Relaxed structures from a DFT study of these cases:
- a regular Ge-Ge bond with added H near the interface of GeO2 on Ge(001)
- a regular Ge-Ge bond near the interface of GeO2 on Ge(001)

They can include metastable forms and reference structures, such as a clean host or a free molecule. Learned potentials proposed many of the starting structures, and made any amorphous part.

A periodic cell (Ge124H7O63, charge -1), relaxed in r2SCAN:
194
Lattice="11.3532 0 0 0 11.3532 0 0.4811 -0.3806 28.5721" pbc="T T T"
O 5.005 4.831 0.108
H 4.346 9.275 0.052
O 5.792 0.568 0.581
O 3.164 2.824 0.818
O 8.575 8.224 0.785
H 11.143 5.42 1.012
Ge 7.215 1.365 1.313
Ge 2.027 7.431 1.282
Ge 9.759 9.469 1.311
Ge 1.97 1.647 1.438
Ge 4.281 4.026 1.514
Ge 10.182 4.352 1.53
Ge 3.861 9.161 1.48
Ge 7.451 7.108 1.661
Ge 2.942 5.628 2.748
Ge 0.193 8.391 2.656
Ge 3.053 11.172 2.7
Ge 8.603 11.184 2.652
Ge 0.181 2.743 2.756
Ge 5.918 2.784 2.831
Ge 5.73 8.351 2.855
Ge 8.742 5.588 3.025
Ge 10.073 1.256 4.092
Ge 1.524 9.874 4.149
Ge 4.489 1.248 4.157
Ge 1.551 4.19 4.196
Ge 7.184 9.852 4.172
Ge 7.262 4.162 4.32
Ge 4.396 6.902 4.279
Ge 10.216 7.037 4.266
Ge 3.022 2.716 5.534
Ge 8.711 2.682 5.607
Ge 2.961 8.417 5.585
Ge 8.674 8.447 5.567
Ge 0.117 11.25 5.595
Ge 5.814 5.539 5.716
Ge 0.201 5.575 5.689
Ge 5.852 11.248 5.662
Ge 1.577 1.324 6.98
Ge 10.107 4.128 7.041
Ge 7.272 7.018 7.02
Ge 4.402 9.814 7.027
Ge 10.065 9.835 7.037
Ge 7.287 1.3 7.062
Ge 4.396 4.092 7.066
Ge 1.606 6.998 7.078
Ge 2.985 -0.099 8.416
Ge 8.674 5.573 8.421
Ge 0.143 8.41 8.445
Ge 0.185 2.721 8.453
Ge 5.848 2.705 8.466
Ge 3.011 5.555 8.483
Ge 5.84 8.41 8.455
Ge 8.681 11.238 8.49
Ge 7.264 4.162 9.845
Ge 1.582 9.827 9.84
Ge 4.409 1.293 9.868
Ge 10.13 1.293 9.882
Ge 1.584 4.136 9.903
Ge 4.442 6.977 9.89
Ge 10.076 6.984 9.865
Ge 7.245 9.825 9.905
Ge 8.708 2.762 11.237
Ge 0.194 -0.142 11.293
Ge 5.801 -0.114 11.31
Ge 3.02 2.709 11.317
Ge 5.854 5.546 11.296
Ge 11.505 5.58 11.279
Ge 3.01 8.431 11.268
Ge 8.664 8.391 11.312
Ge 7.253 1.369 12.625
Ge 1.624 1.246 12.731
Ge 4.44 4.144 12.742
Ge 10.102 4.157 12.697
Ge 1.577 7.019 12.671
Ge 7.228 6.967 12.734
Ge 10.136 9.793 12.713
Ge 4.386 9.828 12.763
Ge 8.645 -0.091 13.969
Ge 11.561 2.715 14.051
Ge 2.979 5.601 14.082
Ge 8.694 5.584 14.124
Ge 5.864 2.705 14.16
Ge 11.509 8.329 14.184
Ge 5.792 8.391 14.156
Ge 2.985 -0.154 14.277
Ge 10.091 1.279 15.374
Ge 7.379 9.762 15.398
Ge 1.628 4.129 15.477
Ge 7.266 4.188 15.554
Ge 4.27 7.038 15.612
Ge 10.035 6.962 15.635
Ge 4.519 1.243 15.652
Ge 1.492 9.757 15.723
Ge 9.354 9.107 16.701
Ge 8.96 2.912 16.771
Ge 11.336 5.285 16.843
Ge 11.586 0.15 16.886
Ge 3.365 3.064 16.901
Ge 5.653 5.492 16.873
Ge 6.047 11.107 16.876
Ge 2.936 8.416 17.275
H 1.288 1.14 17.388
O 10.197 4.017 17.356
O 4.514 4.279 17.523
H 6.9 0.616 17.806
H 0.625 5.676 18.157
O 6.388 6.416 18.207
O 8.4 8.768 18.224
O 10.538 -0.088 18.341
O 8.457 2.18 18.321
O 2.612 2.518 18.415
Ge 4.708 9.728 18.374
O 2.116 7.459 18.613
O 3.941 11.081 19.244
O 10.692 7.468 19.409
O 6.71 3.892 19.572
O 5.497 8.745 19.645
Ge 9.191 8.363 19.71
O 1.088 9.766 19.724
Ge 8.233 3.029 19.816
Ge 6.363 7.23 19.755
Ge 0.968 8.021 19.818
Ge 10.999 10.75 19.933
Ge 2.619 2.997 20.082
O 9.594 4.045 20.204
O 1.097 3.761 20.439
O 3.828 4.214 20.378
O 7.95 7.433 20.503
O 9.705 9.781 20.624
Ge 5.507 4.431 20.743
Ge 3.954 0.24 20.896
O 11.432 0.746 20.928
O 5.642 6.155 20.962
O 2.84 1.569 21.064
O 8.036 1.908 21.146
O 5.58 0.713 21.342
Ge 10.945 3.917 21.298
O 1.286 7.602 21.495
O 3.489 10.247 21.899
Ge 6.572 1.922 22.106
O 10.901 5.439 22.108
O 5.895 3.538 22.205
Ge 11.213 1.107 22.622
O 10.688 2.767 22.583
O 5.691 8.438 22.581
Ge 0.443 6.75 22.779
O 10.033 0.009 23.238
Ge 4.417 9.516 23.173
O 3.393 2.827 23.588
O 10.464 7.577 23.62
O 1.264 0.973 23.664
O 6.995 1.522 23.737
O 7.713 6.438 23.707
Ge 6.122 7.195 23.766
O 1.707 6.263 23.898
H 3.906 3.542 23.984
O 4.679 6.158 23.961
O 3.227 8.641 24.108
O 5.022 10.834 24.156
Ge 3.192 6.952 24.549
Ge 6.564 0.102 24.645
Ge 2.086 2.223 24.569
Ge 9.251 6.742 24.601
O 7.926 10.354 24.635
Ge 9.525 -0.269 24.892
O 0.989 3.543 24.874
O 10.039 5.257 25.106
O 6.035 8.244 25.183
O 10.497 9.799 25.544
H 9.503 0.979 25.749
O 2.793 1.5 25.997
Ge 11.24 4.316 25.969
O 8.75 7.647 26.031
O 6.42 0.683 26.293
O 3.093 6.723 26.284
Ge 7.104 8.019 26.532
O 1.715 10.164 26.492
O 10.381 3.012 26.783
O 11.798 7.723 26.898
Ge 11.525 9.443 26.883
Ge 2.656 0.148 27.075
O 0.868 5.104 27.196
O 6.405 6.608 27.281
Ge 1.736 6.633 27.421
O 6.917 9.461 27.508
O 4.2 10.777 27.468
O 8.117 4.347 27.649
Ge 5.941 10.94 27.555
Ge 9.36 3.225 28.207
Ge 6.952 5.411 28.442
O 10.801 9.914 28.41
O 1.776 0.662 28.497
O 8.608 1.649 28.51

A periodic cell (Ge124H7O63, charge -1), relaxed in r2SCAN:
194
Lattice="11.3532 0 0 0 11.3532 0 0.4811 -0.3806 28.5721" pbc="T T T"
O 5.007 4.828 0.109
H 4.35 9.282 0.055
O 5.795 0.565 0.575
O 3.163 2.825 0.818
O 8.579 8.228 0.784
H 11.145 5.426 1.013
Ge 7.215 1.364 1.31
Ge 2.034 7.432 1.281
Ge 9.763 9.471 1.315
Ge 1.97 1.649 1.441
Ge 4.282 4.025 1.515
Ge 10.183 4.357 1.528
Ge 3.864 9.166 1.482
Ge 7.453 7.112 1.658
Ge 2.945 5.631 2.748
Ge 0.197 8.392 2.654
Ge 3.054 11.175 2.703
Ge 8.605 11.187 2.651
Ge 0.181 2.749 2.756
Ge 5.919 2.783 2.829
Ge 5.734 8.354 2.855
Ge 8.743 5.592 3.023
Ge 10.073 1.262 4.089
Ge 1.525 9.875 4.147
Ge 4.49 1.251 4.158
Ge 1.552 4.194 4.196
Ge 7.187 9.857 4.173
Ge 7.262 4.165 4.316
Ge 4.398 6.906 4.277
Ge 10.217 7.041 4.266
Ge 3.021 2.72 5.535
Ge 8.711 2.687 5.603
Ge 2.964 8.421 5.582
Ge 8.677 8.452 5.57
Ge 0.119 11.256 5.587
Ge 5.816 5.543 5.712
Ge 0.202 5.58 5.688
Ge 5.854 11.252 5.663
Ge 1.576 1.326 6.978
Ge 10.105 4.133 7.037
Ge 7.272 7.021 7.019
Ge 4.403 9.818 7.024
Ge 10.069 9.848 7.034
Ge 7.288 1.307 7.061
Ge 4.397 4.099 7.063
Ge 1.607 7.004 7.075
Ge 2.989 -0.094 8.414
Ge 0.184 2.726 8.446
Ge 8.674 5.577 8.42
Ge 0.145 8.42 8.441
Ge 8.682 -0.106 8.491
Ge 5.846 2.71 8.463
Ge 3.01 5.559 8.48
Ge 5.842 8.416 8.451
Ge 7.26 4.167 9.844
Ge 1.584 9.835 9.839
Ge 4.41 1.299 9.867
Ge 10.128 1.308 9.886
Ge 1.583 4.137 9.895
Ge 4.442 6.983 9.884
Ge 10.077 6.994 9.855
Ge 7.245 9.832 9.9
Ge 8.694 2.766 11.245
Ge 0.199 -0.127 11.292
Ge 5.809 -0.106 11.307
Ge 3.016 2.713 11.309
Ge 5.845 5.546 11.295
Ge 11.506 5.592 11.262
Ge 3.006 8.429 11.264
Ge 8.67 8.402 11.304
Ge 7.25 1.37 12.644
Ge 1.626 1.263 12.733
Ge 4.427 4.144 12.742
Ge 10.101 4.175 12.68
Ge 1.578 7.013 12.667
Ge 7.226 6.977 12.718
Ge 4.376 9.844 12.749
Ge 10.139 9.8 12.707
Ge 8.711 -0.037 13.983
Ge 11.529 2.719 14.034
Ge 2.97 5.6 14.091
Ge 8.659 5.564 14.112
Ge 5.76 8.374 14.13
Ge 5.847 2.709 14.164
Ge 11.583 8.4 14.17
Ge 2.97 -0.165 14.276
Ge 7.288 9.854 15.303
Ge 10.221 1.224 15.449
Ge 1.618 4.104 15.466
Ge 10.144 6.903 15.51
Ge 4.494 1.245 15.649
Ge 7.261 4.159 15.569
Ge 4.259 7.035 15.625
Ge 1.432 9.888 15.79
Ge 9.021 8.771 16.555
Ge 8.982 2.865 16.739
H 10.161 9.783 16.69
Ge 3.325 3.04 16.92
Ge 11.344 5.254 16.86
Ge 5.639 5.47 16.883
Ge 6.013 11.12 16.9
Ge 0.644 0.584 17.078
Ge 2.898 8.443 17.233
O 10.11 4.081 17.346
O 4.496 4.254 17.516
H 6.917 0.61 17.796
H 0.588 5.683 18.181
O 6.364 6.396 18.226
O 8.296 8.684 18.186
O 10.726 0.088 18.322
O 8.453 2.163 18.299
O 2.542 2.565 18.445
Ge 4.681 9.704 18.371
O 2.089 7.473 18.579
O 3.943 11.079 19.239
O 10.667 7.525 19.343
O 6.756 3.9 19.579
O 5.478 8.735 19.648
Ge 9.169 8.404 19.667
Ge 8.266 3.007 19.798
Ge 6.365 7.232 19.765
Ge 0.951 8.032 19.794
O 1.091 9.773 19.765
Ge 11.03 10.81 19.895
Ge 2.643 3.017 20.118
O 9.66 3.982 20.177
O 3.877 4.218 20.366
O 7.952 7.486 20.509
O 9.653 9.879 20.485
O 1.159 3.801 20.571
Ge 5.552 4.426 20.753
Ge 3.973 0.234 20.893
O 11.465 0.753 20.962
O 5.691 6.148 20.994
O 2.883 1.577 21.077
O 8.061 1.889 21.132
O 5.607 0.685 21.334
Ge 10.954 3.894 21.341
O 1.247 7.557 21.459
O 3.493 10.247 21.896
Ge 6.6 1.898 22.093
O 10.843 5.424 22.135
O 5.921 3.513 22.205
O 10.671 2.748 22.625
O 5.686 8.435 22.575
Ge 11.218 1.093 22.651
Ge 0.416 6.736 22.768
O 10.048 -0.028 23.247
Ge 4.415 9.512 23.172
O 3.399 2.834 23.599
O 10.45 7.581 23.614
O 1.269 0.974 23.695
O 7.019 1.497 23.726
O 7.704 6.426 23.699
Ge 6.112 7.181 23.751
O 4.665 6.148 23.941
O 1.692 6.262 23.879
H 3.907 3.556 23.989
O 3.219 8.635 24.098
O 5.02 10.826 24.159
Ge 3.179 6.944 24.532
Ge 6.566 0.09 24.642
Ge 2.093 2.234 24.583
Ge 9.24 6.738 24.594
O 7.922 10.334 24.64
Ge 9.521 -0.289 24.898
O 0.999 3.559 24.88
O 10.037 5.261 25.108
O 6.019 8.225 25.172
O 10.484 9.781 25.563
H 9.496 0.965 25.745
O 2.8 1.522 26.016
Ge 11.238 4.32 25.97
O 8.735 7.636 26.025
O 6.422 0.68 26.286
O 3.086 6.709 26.267
Ge 7.089 8.012 26.521
O 1.708 10.184 26.48
O 10.381 3.013 26.78
O 0.456 7.729 26.911
Ge 11.531 9.447 26.891
Ge 2.655 0.157 27.078
O 0.859 5.108 27.205
O 6.393 6.606 27.283
Ge 1.743 6.63 27.419
O 6.905 9.454 27.497
O 4.197 10.779 27.469
Ge 5.939 10.939 27.55
O 8.117 4.349 27.649
Ge 9.361 3.227 28.206
Ge 6.952 5.412 28.441
O 10.813 9.921 28.42
O 1.774 0.658 28.504
O 8.61 1.651 28.51

A periodic cell (Ge124H7O63, charge -1), relaxed in r2SCAN:
194
Lattice="11.3532 0 0 0 11.3532 0 0.4811 -0.3806 28.5721" pbc="T T T"
H 4.346 9.276 0.049
O 5.003 4.836 0.1
O 5.785 0.579 0.584
O 3.158 2.833 0.808
O 8.573 8.231 0.778
H 11.138 5.43 1.005
Ge 7.212 1.373 1.314
Ge 2.028 7.441 1.289
Ge 9.756 9.476 1.304
Ge 1.97 1.656 1.437
Ge 4.278 4.032 1.506
Ge 10.181 4.363 1.532
Ge 3.862 9.171 1.478
Ge 7.45 7.116 1.659
Ge 8.602 11.191 2.646
Ge 2.943 5.636 2.745
Ge 0.191 8.405 2.651
Ge 3.053 11.183 2.695
Ge 0.18 2.753 2.753
Ge 5.914 2.795 2.825
Ge 5.731 8.359 2.852
Ge 8.741 5.601 3.024
Ge 10.07 1.265 4.084
Ge 1.523 9.888 4.14
Ge 4.488 1.26 4.15
Ge 1.55 4.201 4.192
Ge 7.184 9.862 4.167
Ge 7.258 4.173 4.312
Ge 4.395 6.911 4.273
Ge 10.214 7.053 4.261
Ge 3.019 2.726 5.528
Ge 8.707 2.692 5.596
Ge 2.959 8.429 5.573
Ge 8.675 8.46 5.566
Ge 0.114 11.259 5.585
Ge 5.812 5.548 5.709
Ge 0.198 5.59 5.679
Ge 5.85 11.259 5.653
Ge 1.571 1.335 6.967
Ge 10.101 4.142 7.026
Ge 7.27 7.028 7.009
Ge 4.399 9.826 7.014
Ge 10.068 9.848 7.035
Ge 7.284 1.311 7.051
Ge 4.393 4.103 7.06
Ge 1.602 7.014 7.064
Ge 2.978 -0.089 8.399
Ge 0.18 2.739 8.434
Ge 8.668 5.582 8.411
Ge 0.144 8.418 8.443
Ge 5.84 8.42 8.437
Ge 8.677 -0.101 8.48
Ge 5.843 2.711 8.456
Ge 3.001 5.569 8.465
Ge 7.256 4.175 9.834
Ge 1.581 9.841 9.832
Ge 4.399 1.3 9.851
Ge 10.123 1.319 9.866
Ge 1.58 4.148 9.885
Ge 4.432 6.994 9.863
Ge 10.074 6.985 9.858
Ge 7.242 9.834 9.887
Ge 8.694 2.774 11.232
Ge 0.206 -0.094 11.269
Ge 5.771 -0.131 11.282
Ge 3.007 2.718 11.294
Ge 5.828 5.555 11.27
Ge 11.494 5.57 11.274
Ge 8.667 8.403 11.295
Ge 3.027 8.455 11.254
Ge 7.203 1.376 12.576
Ge 1.595 7.016 12.627
Ge 1.678 1.226 12.73
Ge 4.428 4.147 12.727
Ge 10.093 4.147 12.716
Ge 7.204 6.981 12.692
Ge 10.143 9.832 12.672
Ge 4.333 9.888 12.783
Ge 8.63 -0.043 13.909
Ge 0.239 2.68 14.036
Ge 5.837 2.691 14.145
Ge 2.971 5.606 14.074
Ge 8.614 5.567 14.096
Ge 5.755 8.393 14.104
Ge 11.541 8.354 14.1
Ge 2.809 11.07 14.368
Ge 7.27 9.858 15.317
Ge 10.098 1.259 15.365
Ge 1.618 4.125 15.464
Ge 7.265 4.13 15.55
Ge 10.08 6.938 15.463
Ge 4.433 1.218 15.556
Ge 4.306 7.011 15.604
Ge 1.256 9.284 16.162
Ge 9.113 8.916 16.551
Ge 8.988 2.898 16.777
Ge 11.32 5.306 16.798
Ge 10.801 10.763 16.763
Ge 5.996 -0.163 16.854
Ge 3.342 3.018 16.866
Ge 5.654 5.433 16.858
H 0.44 8.16 16.986
O 10.157 4.08 17.352
Ge 3.106 8.31 17.415
O 4.49 4.239 17.498
H 6.916 0.693 17.723
H 0.609 5.778 18.082
O 6.342 6.441 18.166
O 8.487 8.658 18.206
O 8.481 2.183 18.33
O 10.661 0.091 18.413
O 2.561 2.431 18.356
Ge 4.826 9.726 18.417
O 2.337 7.351 18.797
O 4.008 11.058 19.269
O 10.788 7.336 19.466
O 6.738 3.917 19.552
O 1.111 9.673 19.62
Ge 6.416 7.201 19.741
Ge 9.29 8.242 19.696
O 5.7 8.797 19.673
Ge 8.252 3.045 19.819
Ge 1.062 7.936 19.853
Ge 11.066 10.69 19.924
Ge 2.621 2.951 20.015
O 9.613 4.057 20.216
O 3.839 4.17 20.289
O 1.11 3.734 20.382
O 8.03 7.313 20.457
O 9.759 9.699 20.568
Ge 5.501 4.423 20.704
Ge 3.983 0.231 20.915
O 5.631 6.15 20.927
O 11.55 0.616 20.974
O 2.874 1.565 21.05
O 8.039 1.929 21.151
Ge 10.985 3.897 21.282
O 5.604 0.696 21.379
O 1.31 7.63 21.567
O 3.501 10.239 21.913
Ge 6.578 1.936 22.113
O 10.975 5.398 22.13
O 5.877 3.543 22.177
O 10.729 2.715 22.536
Ge 11.256 1.06 22.63
O 5.696 8.425 22.597
Ge 0.465 6.734 22.816
O 10.041 -0.003 23.24
Ge 4.431 9.513 23.19
O 3.396 2.826 23.599
O 10.464 7.553 23.625
O 1.286 0.95 23.7
O 7.716 6.432 23.726
O 6.996 1.55 23.75
Ge 6.129 7.192 23.791
H 3.896 3.557 23.981
O 4.687 6.156 23.989
O 1.716 6.261 23.956
O 3.242 8.643 24.131
O 5.033 10.839 24.164
Ge 2.095 2.221 24.586
Ge 9.254 6.734 24.62
Ge 3.206 6.957 24.584
O 7.928 10.371 24.639
Ge 6.569 0.122 24.651
Ge 9.534 -0.27 24.896
O 0.978 3.53 24.872
O 10.04 5.249 25.126
O 6.047 8.255 25.196
O 10.498 9.788 25.541
H 9.527 0.978 25.753
O 2.803 1.516 26.02
Ge 11.25 4.312 25.981
O 8.757 7.648 26.045
O 6.423 0.696 26.3
O 3.117 6.741 26.32
Ge 7.113 8.029 26.547
O 1.713 10.174 26.484
O 10.392 3.012 26.799
O 0.454 7.723 26.904
Ge 11.529 9.443 26.881
Ge 2.659 0.149 27.08
O 0.891 5.102 27.196
O 6.408 6.617 27.287
Ge 1.745 6.637 27.436
O 6.929 9.473 27.518
O 4.203 10.773 27.464
O 8.118 4.352 27.649
Ge 5.943 10.947 27.558
Ge 9.358 3.23 28.214
Ge 6.953 5.414 28.444
O 10.799 9.92 28.403
O 1.776 0.653 28.503
O 8.606 1.654 28.511

A periodic cell (Ge124H7O63, net moment 1 μB), relaxed in r2SCAN:
194
Lattice="11.3532 0 0 0 11.3532 0 0.4811 -0.3806 28.5721" pbc="T T T"
O 5.012 4.839 0.109
H 4.359 9.278 0.056
O 5.794 0.578 0.589
O 3.171 2.835 0.818
O 8.577 8.229 0.792
H 11.149 5.431 1.011
Ge 7.218 1.373 1.318
Ge 2.03 7.436 1.282
Ge 9.759 9.476 1.309
Ge 1.975 1.656 1.422
Ge 4.288 4.035 1.513
Ge 10.188 4.361 1.528
Ge 3.867 9.166 1.481
Ge 7.454 7.111 1.665
Ge 2.949 5.639 2.749
Ge 0.198 8.402 2.654
Ge 3.058 11.182 2.692
Ge 8.61 11.193 2.654
Ge 0.191 2.753 2.751
Ge 5.924 2.796 2.833
Ge 5.738 8.359 2.86
Ge 8.751 5.597 3.027
Ge 10.081 1.269 4.09
Ge 1.531 9.886 4.145
Ge 4.494 1.259 4.154
Ge 1.559 4.2 4.194
Ge 7.192 9.863 4.174
Ge 7.269 4.173 4.321
Ge 4.401 6.913 4.281
Ge 10.223 7.05 4.267
Ge 3.03 2.729 5.535
Ge 8.719 2.695 5.606
Ge 2.968 8.431 5.583
Ge 8.685 8.461 5.572
Ge 0.127 11.264 5.592
Ge 0.21 5.589 5.687
Ge 5.823 5.553 5.716
Ge 5.859 11.262 5.661
Ge 1.586 1.339 6.979
Ge 10.115 4.143 7.038
Ge 7.282 7.032 7.021
Ge 4.411 9.828 7.024
Ge 10.077 9.855 7.041
Ge 7.295 1.316 7.062
Ge 4.405 4.108 7.068
Ge 1.615 7.012 7.077
Ge 2.998 -0.083 8.414
Ge 0.196 2.739 8.449
Ge 8.683 5.587 8.421
Ge 0.154 8.426 8.447
Ge 8.69 -0.095 8.494
Ge 5.858 2.722 8.468
Ge 3.022 5.572 8.485
Ge 5.852 8.427 8.451
Ge 7.275 4.181 9.85
Ge 1.597 9.845 9.839
Ge 4.419 1.309 9.868
Ge 10.139 1.322 9.886
Ge 1.593 4.152 9.901
Ge 4.458 6.995 9.889
Ge 10.085 6.999 9.863
Ge 7.252 9.843 9.904
Ge 8.715 2.785 11.25
Ge 0.21 -0.117 11.287
Ge 5.814 -0.096 11.311
Ge 3.032 2.728 11.315
Ge 5.863 5.562 11.302
Ge 11.514 5.597 11.277
Ge 3.028 8.448 11.266
Ge 8.675 8.409 11.307
Ge 7.261 1.387 12.632
Ge 1.636 1.269 12.73
Ge 4.449 4.157 12.745
Ge 10.115 4.184 12.712
Ge 1.6 7.027 12.657
Ge 7.241 6.992 12.736
Ge 10.148 9.815 12.699
Ge 4.396 9.852 12.768
Ge 8.686 -0.052 13.968
Ge 11.573 2.729 14.057
Ge 2.987 5.614 14.082
Ge 8.679 5.597 14.143
Ge 11.565 8.383 14.149
Ge 5.874 2.723 14.163
Ge 5.783 8.387 14.159
Ge 2.999 -0.121 14.282
Ge 10.111 1.307 15.402
Ge 7.319 9.864 15.362
Ge 1.649 4.129 15.479
Ge 7.265 4.192 15.579
Ge 10.176 6.935 15.571
Ge 4.269 7.038 15.624
Ge 4.529 1.27 15.665
Ge 1.527 9.773 15.727
Ge 9.136 8.883 16.62
Ge 8.967 2.931 16.796
Ge 6.032 -0.205 16.93
Ge 11.572 0.121 16.907
Ge 3.364 3.067 16.916
Ge 11.389 5.27 16.887
Ge 5.641 5.486 16.884
Ge 2.947 8.42 17.287
O 10.171 4.079 17.372
H 1.238 1.082 17.519
O 4.497 4.29 17.548
H 6.92 0.642 17.837
H 0.651 5.685 18.202
O 6.383 6.44 18.187
O 8.381 8.7 18.219
O 8.492 2.182 18.341
O 10.462 11.029 18.26
O 2.579 2.508 18.403
Ge 4.709 9.726 18.399
O 2.113 7.48 18.621
O 3.921 11.069 19.25
O 10.701 7.459 19.391
O 6.686 3.882 19.561
Ge 9.182 8.299 19.72
O 5.518 8.748 19.656
Ge 8.214 3.034 19.833
Ge 6.337 7.206 19.761
Ge 0.97 8.024 19.844
O 1.059 9.772 19.784
Ge 10.929 10.709 19.913
Ge 2.575 2.965 20.084
O 9.555 4.075 20.22
O 1.053 3.741 20.403
O 3.801 4.157 20.387
O 7.938 7.367 20.492
O 9.639 9.739 20.614
Ge 5.479 4.404 20.741
O 11.296 0.766 20.844
Ge 3.922 0.229 20.908
O 5.578 6.135 20.933
O 2.752 1.515 21.041
O 8.014 1.898 21.144
O 5.537 0.758 21.313
Ge 10.92 3.921 21.296
O 1.292 7.579 21.505
O 3.498 10.216 21.894
Ge 6.555 1.921 22.115
O 10.909 5.438 22.109
O 5.898 3.546 22.211
Ge 11.169 1.093 22.568
O 10.656 2.757 22.564
O 5.701 8.409 22.587
Ge 0.453 6.736 22.803
O 10.013 -0.021 23.199
Ge 4.43 9.494 23.175
O 3.367 2.789 23.544
O 1.237 0.95 23.586
O 10.474 7.57 23.63
O 6.992 1.509 23.735
O 7.725 6.434 23.725
Ge 6.135 7.187 23.796
O 1.724 6.244 23.908
H 3.889 3.489 23.956
O 4.694 6.149 23.988
O 3.236 8.628 24.11
O 5.037 10.827 24.132
Ge 2.059 2.18 24.525
Ge 9.264 6.737 24.62
Ge 3.204 6.942 24.566
O 7.938 10.348 24.648
Ge 6.572 0.089 24.651
Ge 9.542 -0.277 24.872
O 0.97 3.501 24.854
O 10.057 5.252 25.111
O 6.051 8.256 25.195
O 10.535 9.806 25.522
H 9.538 0.986 25.708
O 2.772 1.437 25.937
Ge 11.251 4.294 25.966
O 8.766 7.655 26.043
O 6.42 0.681 26.291
O 3.096 6.733 26.3
Ge 7.12 8.031 26.546
O 1.74 10.103 26.537
O 10.386 3.002 26.788
O 11.775 7.696 26.91
Ge 11.523 9.421 26.883
Ge 2.655 0.126 27.068
O 0.896 5.077 27.183
O 6.417 6.617 27.285
Ge 1.731 6.622 27.423
O 6.929 9.47 27.523
O 4.207 10.786 27.482
Ge 5.947 10.946 27.564
O 8.127 4.354 27.651
Ge 9.365 3.226 28.209
Ge 6.961 5.415 28.443
O 10.787 9.911 28.399
O 1.78 0.685 28.477
O 8.611 1.654 28.516
